| Formula | System | Theory | Remark | Result |
|---|---|---|---|---|
| surface step Si3H8* + F* ⟶ SiH3SiH2SiH2* + HF* on tetragonal WSi2(112) terminated by Si | - | harmonic transition-state theory on optB88-vdW//rev-vdW-DF2 | the same calculation in rev-vdW-DF2 missed its lab check on barriers | common logarithm of the rate constant of the forward reaction in s⁻¹ per site, at 200 °C and unit coverages -9.0; common logarithm of the rate constant of the forward reaction in s⁻¹ per site, at 300 °C and unit coverages -5.4; common logarithm of the rate constant of the forward reaction in s⁻¹ per site, at 400 °C and unit coverages -2.8; log10 of the reverse reaction rate per site in s⁻¹ at unit coverages and 300 °C 2.4 |
| dissociation of adsorbed SiCl4 into adsorbed SiCl3 and Cl on Mo/Si-terminated tetragonal MoSi2(110) | - | harmonic transition-state theory on RPBE//rev-vdW-DF2 | the barrier may be too low, as DFT didn't follow the whole path | log10 of the forward rate constant in s⁻¹ at 200 °C 9.8; log10 of the forward rate constant in s⁻¹ at 300 °C 10.3; log10 of the forward rate constant in s⁻¹ at 400 °C 10.6; log10 of the reverse reaction rate per site in s⁻¹ at unit coverages and 300 °C 5.7; base-10 logarithm of the reactive sticking coefficient at 300 °C -2.7 |
| dissociation step *CH3C(C)O → *CH3CO + *C on the (111) facet of Ir | - | harmonic transition-state theory on r2SCAN+rVV10//rev-vdW-DF2 | the same calculation in rev-vdW-DF2 missed its lab check on barriers | log10 of the forward rate constant in s⁻¹ at 200 °C 6.3; log10 of the forward rate constant in s⁻¹ at 300 °C 7.2; log10 of the forward rate constant in s⁻¹ at 400 °C 7.8; log10 of the reverse reaction rate per site in s⁻¹ at unit coverages and 300 °C 4.6 |
| dissociation step *CCHC(CC)CHCHCC → *CCHCCHCHCC + *C2 on the (0001) facet of Ru | - | harmonic transition-state theory on RPBE//rev-vdW-DF2 | - | log10 of the forward rate constant in s⁻¹ at 200 °C 2.7; log10 of the forward rate constant in s⁻¹ at 300 °C 4.6; log10 of the forward rate constant in s⁻¹ at 400 °C 5.9; log10 of the reverse reaction rate per site in s⁻¹ at unit coverages and 300 °C 4.5 |
| cleavage of Ti(CH3)Cl3* into TiCl3* and CH3* on γ-TiAl(110) terminated by Al | - | harmonic transition-state theory on rev-vdW-DF2 | this method missed its lab check on barriers | log10 of the forward rate constant in s⁻¹ at 200 °C 6.6; log10 of the forward rate constant in s⁻¹ at 300 °C 7.9; log10 of the forward rate constant in s⁻¹ at 400 °C 8.8; log10 of the reverse reaction rate per site in s⁻¹ at unit coverages and 300 °C 9.7; base-10 logarithm of the reactive sticking coefficient at 300 °C 0.0 |
| cleavage of the Al–CH3CH(CH2)CH3 bond in adsorbed Al(CH3CH(CH2)CH3)Cl2, yielding AlCl2* + CH3CH(CH2)CH3*, on Al/Ni-terminated NiAl(110) | - | harmonic transition-state theory on RPBE//rev-vdW-DF2 | - | log10 of the forward rate constant in s⁻¹ at 200 °C 5.1; log10 of the forward rate constant in s⁻¹ at 300 °C 6.5; log10 of the forward rate constant in s⁻¹ at 400 °C 7.4; log10 of the reverse reaction rate per site in s⁻¹ at unit coverages and 300 °C 9.6; base-10 logarithm of the reactive sticking coefficient at 300 °C -8.2 |
| splitting of chemisorbed SiCl2F into adsorbed SiCl2 and a fluorine adatom on Si-terminated Mo5Si3(110) | - | harmonic transition-state theory on r2SCAN+rVV10//rev-vdW-DF2 | the same calculation in rev-vdW-DF2 missed its lab check on barriers | log10 of the forward rate constant in s⁻¹ at 200 °C 6.7; log10 of the forward rate constant in s⁻¹ at 300 °C 7.7; log10 of the forward rate constant in s⁻¹ at 400 °C 8.5; log10 of the reverse reaction rate per site in s⁻¹ at unit coverages and 300 °C 7.2 |
| reaction Ir(Me-amd)(CO)2* → Ir(CH3NC(CH3)NCH2)(CO)2* + H* on Al/Ir-terminated IrAl(110) | Me-amd: N,N'-dimethylacetamidinate | harmonic transition-state theory on optB88-vdW//rev-vdW-DF2 | the same calculation in rev-vdW-DF2 missed its lab check on barriers | log10 of the forward rate constant in s⁻¹ at 200 °C 6.9; log10 of the forward rate constant in s⁻¹ at 300 °C 8.2; log10 of the forward rate constant in s⁻¹ at 400 °C 9.0; log10 of the reverse reaction rate per site in s⁻¹ at unit coverages and 300 °C 6.4; base-10 logarithm of the reactive sticking coefficient at 300 °C 0.0 |
| reaction Ni(Me-amd)* → Ni* + Me-amd* on Ni(111) | Me-amd: N,N'-dimethylacetamidinate | harmonic transition-state theory on optB88-vdW//rev-vdW-DF2 | the same calculation in rev-vdW-DF2 missed its lab check on barriers | log10 of the forward rate constant in s⁻¹ at 200 °C 8.9; log10 of the forward rate constant in s⁻¹ at 300 °C 9.6; log10 of the forward rate constant in s⁻¹ at 400 °C 10.1; log10 of the reverse reaction rate per site in s⁻¹ at unit coverages and 300 °C 11.0 |
| SiHBr* → SiBr* + H* on Si-terminated TiSi(210) (b < c < a) | - | harmonic transition-state theory on r2SCAN+rVV10//rev-vdW-DF2 | the same calculation in rev-vdW-DF2 missed its lab check on barriers | log10 of the forward rate constant in s⁻¹ at 200 °C 8.2; log10 of the forward rate constant in s⁻¹ at 300 °C 9.1; log10 of the forward rate constant in s⁻¹ at 400 °C 9.8; log10 of the reverse reaction rate per site in s⁻¹ at unit coverages and 300 °C 11.1 |
| the reaction Al(CH2CHCH2)Cl2* → AlCl2* + CH2CHCH2* on Al/Rh-terminated RhAl(110) | - | harmonic transition-state theory on RPBE//rev-vdW-DF2 | - | log10 of the forward rate constant in s⁻¹ at 200 °C 9.1; log10 of the forward rate constant in s⁻¹ at 300 °C 9.7; log10 of the forward rate constant in s⁻¹ at 400 °C 10.2; log10 of the reverse reaction rate per site in s⁻¹ at unit coverages and 300 °C 5.2; base-10 logarithm of the reactive sticking coefficient at 300 °C -0.4 |
| reaction Ti(Cp)* → Ti* + (Cp)* on Si-terminated C49-TiSi2(021) (axes a < c < b) | - | harmonic transition-state theory on rev-vdW-DF2 | this method missed its lab check on barriers; no saddle, and the path may rise further | log10 of the forward rate constant in s⁻¹ at 200 °C -12.2; log10 of the forward rate constant in s⁻¹ at 300 °C -7.8; log10 of the forward rate constant in s⁻¹ at 400 °C -4.7; log10 of the reverse reaction rate per site in s⁻¹ at unit coverages and 300 °C 9.5 |
| decomposition of surface-bound CHCHCHCC to surface-bound CCHCHCC and hydrogen adatom on Mo(111) | - | harmonic transition-state theory on RPBE//rev-vdW-DF2 | - | log10 of the forward rate constant in s⁻¹ at 200 °C 7.3; log10 of the forward rate constant in s⁻¹ at 300 °C 8.4; log10 of the forward rate constant in s⁻¹ at 400 °C 9.1; log10 of the reverse reaction rate per site in s⁻¹ at unit coverages and 300 °C 7.5 |
| the reaction HfCl2* + H* → HfCl* + HCl* on Si-terminated HfSi(210) (axes b < c < a) | - | harmonic transition-state theory on rev-vdW-DF2 | this method missed its lab check on barriers; freeing the products takes more than this barrier; the saddle is mainly another motion than the bond's breaking; a reactant or product has no intact minimum | common logarithm of the rate constant of the forward reaction in s⁻¹ per site, at 200 °C and unit coverages -14.7; common logarithm of the rate constant of the forward reaction in s⁻¹ per site, at 300 °C and unit coverages -9.5; common logarithm of the rate constant of the forward reaction in s⁻¹ per site, at 400 °C and unit coverages -5.9 |
| splitting of chemisorbed SiHCl3 into adsorbed SiCl3 and a hydrogen adatom on Si-terminated Mo3Si(110) | - | harmonic transition-state theory on RPBE//rev-vdW-DF2 | the saddle is mainly another motion than the bond's breaking; the reactant is unbound in this method, so this means little | log10 of the forward rate constant in s⁻¹ at 200 °C 11.1; log10 of the forward rate constant in s⁻¹ at 300 °C 11.3; log10 of the forward rate constant in s⁻¹ at 400 °C 11.4 |
| splitting of chemisorbed SiBrN(CH3)2 into adsorbed SiN(CH3)2 and a bromine adatom on Si-terminated TaSi2(10-12) | - | harmonic transition-state theory on optB88-vdW//rev-vdW-DF2 | the same calculation in rev-vdW-DF2 missed its lab check on barriers | log10 of the forward rate constant in s⁻¹ at 200 °C 7.3; log10 of the forward rate constant in s⁻¹ at 300 °C 8.3; log10 of the forward rate constant in s⁻¹ at 400 °C 9.1; log10 of the reverse reaction rate per site in s⁻¹ at unit coverages and 300 °C 5.5 |